- Mg4CdS5 [I-4m2], Mg vacancy, site 4e at 0 0 0.4, in the growth that favours it most: r²SCAN with HSE06 band edges (remark: further charges may be stable) defect formation energy of the -2 charge state for EF at the valence band edge 6.03 eV